Simulation summary

Compound	Symmetry	Functional	Result
Cs3Ge2Br3Cl4	Imm2, no. 44	r²SCAN+rVV10	electron density-of-states effective mass 0.89 mₑ; conduction band effective density of states N_c at 300 K 2.1e+19 per cm³; energy offset of the second conduction band from the first 0.20 eV; hole mass 0.22 mₑ; DOS effective mass m*_DOS (holes) 0.62 mₑ; effective density of states for holes at T = 300 K 1.2e+19 per cm³
C2H5K2NO5S2	P21/c, no. 14	r²SCAN+rVV10	electron density-of-states effective mass 2.8 mₑ; conduction band effective density of states N_c at 300 K 1.1e+20 per cm³; energy offset of the second conduction band from the first 0.00 eV; hole mass 21 mₑ; DOS effective mass m*_DOS (holes) 9.6 mₑ; effective density of states for holes at T = 300 K 7.4e+20 per cm³
Rb2LaSmO4	P2/m, no. 10	r2SCAN meta-GGA	electron density-of-states effective mass 0.89 mₑ; conduction band effective density of states N_c at 300 K 2.1e+19 per cm³; energy offset of the second conduction band from the first 0.06 eV; hole mass 1.5 mₑ; DOS effective mass m*_DOS (holes) 1.6 mₑ; effective density of states for holes at T = 300 K 4.9e+19 per cm³
Rb2LiRh3F12	R-3m, no. 166	r2SCAN meta-GGA	electron density-of-states effective mass 19 mₑ; conduction band effective density of states N_c at 300 K 2.1e+21 per cm³; energy offset of the second conduction band from the first 0.00 eV; hole mass 11 mₑ; DOS effective mass m*_DOS (holes) 13 mₑ; effective density of states for holes at T = 300 K 1.2e+21 per cm³
C26H38N4NiO4	P-1, no. 2	r²SCAN+rVV10	electron density-of-states effective mass 6.4 mₑ; conduction band effective density of states N_c at 300 K 4e+20 per cm³; energy of the next same-spin conduction band above the lowest conduction band 0.00 eV; ΔE from CBM to opposite-spin CBM 0.02 eV; hole mass 11 mₑ; DOS effective mass m*_DOS (holes) 4.6 mₑ
CsSiH5	Imma	r2SCAN meta-GGA	electron density-of-states effective mass 0.46 mₑ; conduction band effective density of states N_c at 300 K 7.8e+18 per cm³; energy offset of the second conduction band from the first 1.74 eV; hole mass 1.6 mₑ; DOS effective mass m*_DOS (holes) 2.6 mₑ; effective density of states for holes at T = 300 K 1e+20 per cm³
AgHgSe	C2/m	r²SCAN+rVV10	electron density-of-states effective mass 0.55 mₑ; conduction band effective density of states N_c at 300 K 1e+19 per cm³; energy offset of the second conduction band from the first 0.10 eV; hole mass 0.52 mₑ; DOS effective mass m*_DOS (holes) 1.1 mₑ; effective density of states for holes at T = 300 K 3e+19 per cm³
Na3Cr3VO8	C2	r²SCAN+U	electron density-of-states effective mass 6.2 mₑ; conduction band effective density of states N_c at 300 K 3.9e+20 per cm³; energy of the next same-spin conduction band above the lowest conduction band 0.02 eV; hole mass 14 mₑ; DOS effective mass m*_DOS (holes) 9.6 mₑ; effective density of states for holes at T = 300 K 7.5e+20 per cm³
C8HCsN4O2	P-1, no. 2	r²SCAN+rVV10	electron density-of-states effective mass 11 mₑ; conduction band effective density of states N_c at 300 K 8.7e+20 per cm³; energy offset of the second conduction band from the first 0.03 eV; hole mass 3.1 mₑ; DOS effective mass m*_DOS (holes) 5.4 mₑ; effective density of states for holes at T = 300 K 3.2e+20 per cm³
Cd(BrO3)2·2H2O	P212121, no. 19	r²SCAN+rVV10	electron density-of-states effective mass 5.1 mₑ; conduction band effective density of states N_c at 300 K 2.9e+20 per cm³; energy offset of the second conduction band from the first 0.00 eV; hole mass 25 mₑ; DOS effective mass m*_DOS (holes) 16 mₑ; effective density of states for holes at T = 300 K 1.7e+21 per cm³
KH2PO2	C2/c, no. 15	r2SCAN meta-GGA	electron density-of-states effective mass 1.8 mₑ; conduction band effective density of states N_c at 300 K 5.8e+19 per cm³; energy offset of the second conduction band from the first 0.63 eV; hole mass 4.8 mₑ; DOS effective mass m*_DOS (holes) 8.0 mₑ; effective density of states for holes at T = 300 K 5.7e+20 per cm³
beta-Rb2CO3	-	r2SCAN meta-GGA	electron density-of-states effective mass 0.58 mₑ; conduction band effective density of states N_c at 300 K 1.1e+19 per cm³; energy offset of the second conduction band from the first 0.99 eV; hole mass 6.8 mₑ; DOS effective mass m*_DOS (holes) 8.5 mₑ; effective density of states for holes at T = 300 K 6.3e+20 per cm³
Rb2TbTmTe4	P2/m	r²SCAN+rVV10	electron density-of-states effective mass 1.1 mₑ; conduction band effective density of states N_c at 300 K 2.8e+19 per cm³; energy offset of the second conduction band from the first 0.01 eV; hole mass 0.51 mₑ; DOS effective mass m*_DOS (holes) 1.0 mₑ; effective density of states for holes at T = 300 K 2.7e+19 per cm³
C12H9Br3N2Zn	P-1, no. 2	r²SCAN+rVV10	electron density-of-states effective mass 4.4 mₑ; conduction band effective density of states N_c at 300 K 2.4e+20 per cm³; energy offset of the second conduction band from the first 0.06 eV; hole mass 7.1 mₑ; DOS effective mass m*_DOS (holes) 5.8 mₑ; effective density of states for holes at T = 300 K 3.5e+20 per cm³
Fr2VSe2S	C2/m, no. 12	r²SCAN+rVV10	electron density-of-states effective mass 6.6 mₑ; conduction band effective density of states N_c at 300 K 4.3e+20 per cm³; energy offset of the second conduction band from the first 0.29 eV; hole mass 6.4 mₑ; DOS effective mass m*_DOS (holes) 8.7 mₑ; effective density of states for holes at T = 300 K 6.5e+20 per cm³
C14H13O5P	P-1, no. 2	r²SCAN+rVV10	electron density-of-states effective mass 6.4 mₑ; conduction band effective density of states N_c at 300 K 4.1e+20 per cm³; energy offset of the second conduction band from the first 0.46 eV; hole mass 8.7 mₑ; DOS effective mass m*_DOS (holes) 8.3 mₑ; effective density of states for holes at T = 300 K 6e+20 per cm³